Calculations on interstitial Ni in zinc-blende GeSi (F-43m) with DD-RSH-CAM yield a distance from the Ni atom to its nearest neighbour, Si (charge +1) of 2.35 Å and a distance from the Ni atom to its nearest neighbour, Si (charge 0) of 2.29 Å.
With r2SCAN, we obtain for Ni incorporated on the Ge sublattice in tetragonal ordered Ge0.25Si0.75 (P-4m2, no. 115) (an ordered alloy) a distance from the Ni atom to its nearest neighbour, Si (charge -1) of 2.22 Å and a displacement of the Ni atom from the lattice site (charge -1) of 0.03 Å.